Calculated properties

## non-polar orthorhombic (Pbcn) Hf0.5Zr0.5O2 with Lu on 3.12% of the cation sites and Ta on 3.12% of the cation sites, stress-free, one quasi-random Hf15Zr15LuTaO64 cell
HSE06 on r²SCAN+rVV10 geometries results
remark: not checked against measurements
calculated bandgap energy (counting any defect levels): 5.89 eV